Simulation summary

compound; symmetry; system; theory; remark; result
Si (elemental silicon); No. 227; substitutional Sn on the Si site at the 90° Shockley partial dislocation, Burgers vector 1/6⟨112⟩, line along ⟨110⟩, glide plane (111), core structure: glide set, with the double-period reconstruction, one defect per 15.4 Å of line; HSE06 on r2SCAN geometries; the same calculation in r2SCAN missed its lab check; "binding energy to the dislocation (positive if they attract, Fermi level 0.09 eV above the valence band) 0.50 eV; binding energy to the dislocation (positive if they attract, Fermi level 0.97 eV above the valence band) 0.50 eV"
GaAs (gallium(III) arsenide); No. 216; As vacancy at the As-core 90° Shockley partial, Burgers vector 1/6⟨112⟩, line along ⟨110⟩, glide plane (111), core structure: glide set, with the double-period reconstruction, one defect per 16.0 Å of line; HSE06 on r2SCAN geometries; "the same calculation in r2SCAN missed its lab check in Si; includes the potential of a charged line, which depends on the cell; a neighbour fills the vacancy at the core or in the bulk"; "binding energy to the dislocation (positive if they attract, Fermi level at mid-gap, charge -1 at the core and +1 in the bulk) 2.35 eV; binding energy to the dislocation (positive if they attract, charge -1) 2.58 eV; binding energy to the dislocation (positive if they attract, charge -3) 3.16 eV"